When K2LiRhH6 [Fm-3m, cubic] is calculated with HSE06, the bulk modulus K is 33 GPa.

We ran PET-MAD-S 1.6 (machine-learned potential) on ordered ZnSe0.2Te0.8 [Cm, monoclinic] and found that its bulk modulus K is 49 GPa.

We ran PET-OMAD-S (machine-learned potential) on Zr2V3Al [R-3m, rhombohedral] and found that its bulk modulus K is 125 GPa.

When Pd3B [P6_322, hexagonal] is calculated with PBEsol, the bulk modulus K is 202 GPa.

Experiment gives CaO (Fm-3m) a bulk modulus of 111 GPa (lime, 298 K, isothermal). When rock-salt CaO [Fm-3m] is calculated with LDA, the bulk modulus K is 130 GPa.

When Ir2PdSi2 [P4/mbm, tetragonal] is calculated with SevenNet-0 (machine-learned potential), the bulk modulus K is 246 GPa.

We ran PBEsol on RbNaCdTe2 [Cccm] and found that its bulk modulus K is 16 GPa.

When VMnRuZn [F-43m, cubic] is calculated with PBEsol (remark: doubtful), the bulk modulus K is 204 GPa.

When IrNi5Zn4 [P4/mmm, tetragonal] is calculated with PET-OMat-S (machine-learned potential), the bulk modulus K is 165 GPa.

When Ti4Cu2Al3Pt [Amm2, orthorhombic] is calculated with EAM (force field), the bulk modulus K is 86 GPa.

When Rb2CdSnTe4 [I-42m] is calculated with PET-OMAD-S (machine-learned potential), the bulk modulus K is 16 GPa.

We ran r2SCAN on Ca3Y3As2PS3 [Cm, monoclinic] and found that its bulk modulus K is 68 GPa.